DFT results

We ran RPBE ΔSCF on r2SCAN+rVV10 geometries on a surface W atom (bonded to 10 W, and to Cl of the adsorbate; level with the adsorbate-free surface's top heavy atom; one of 4 alike) beside reacted TiCl4 (split into Cl2Ti (on W) and 2 × Cl (on W)) on bare W(110) surface (adsorbed at an areal density of 0.88/nm²) (remark: its lab check passed, but had no case like this; other products may be lower) and found that its tungsten 4f7/2 electron binding energy below the Fermi level after calibration against a single experimental peak is 31.22 eV and its W 4f7/2 core-level shift with respect to the substrate line is -0.18 eV.